Computed values

a-InGaZnO4 at a low density of 4.75 g/cm³, H atom (neighbours Zn at 1.80 Å (which has 3 O), In at 1.95 Å (5 O), Zn at 2.07 Å (3 O); nearest O at 2.66 and 2.77 Å; H at 2.17 Å) at an O vacancy holding two H (charge +1; as two H on metals; the missing O was bonded to 1 In and 3 Zn; nearest metals Zn at 1.8 Å, In at 2.0 Å, Zn at 2.1 Å, Zn at 3.0 Å and Zn at 3.1 Å); HSE06 on r²SCAN geometries (remark: a learned potential made the glass; the structure isn't a minimum in HSE06; this form is never the stable one in HSE06); ¹H Fermi contact hyperfine coupling: 155 MHz; ¹H HFCC (smallest-magnitude principal component): 150 MHz; ¹H hyperfine coupling tensor principal component (intermediate in magnitude): 152 MHz; principal ¹H hyperfine coupling constant of greatest magnitude: 162 MHz